- CoNiAl2 in P2_1: DFT-r2SCAN average DOS within approximately ±0.2 eV of the Fermi level 0.740 states/eV per atom
- C49 TiSi2 in Cmcm, (001) surface, 5.4 Å film: BLYP average DOS within approximately ±0.2 eV of the Fermi level 0.517 states/eV per atom
- AuSn2Sb2 in Aea2: DFT-PBE (remark: doubtful) average DOS within approximately ±0.2 eV of the Fermi level 0.483 states/eV per atom
- MnFeNi2 in I-4m2: DFT-PBEsol (remark: not the ground state) average DOS within approximately ±0.2 eV of the Fermi level 1.510 states/eV per atom, average band velocity magnitude at E_F 2.173 10⁵ m/s, spin polarization near the Fermi level -2.75 %, maximum local spin moment 0.967 μ_B
- ω-titanium: DFT-PBEsol average DOS within approximately ±0.2 eV of the Fermi level 0.960 states/eV per atom, average band velocity magnitude at E_F 2.349 10⁵ m/s
- 1T-titanium(IV) selenide, sheet, 3 layers: PBE+D3(BJ) average DOS within approximately ±0.2 eV of the Fermi level 0.292 states/eV per atom
- zinc-blende GaBi in F-43m: DFT-PBEsol average DOS within approximately ±0.2 eV of the Fermi level 0.097 states/eV per atom
- Zr2Si (dizirconium silicide) in I4/mcm, (101) slab, 4.1 Å film: DFT-PBE average DOS within approximately ±0.2 eV of the Fermi level 1.056 states/eV per atom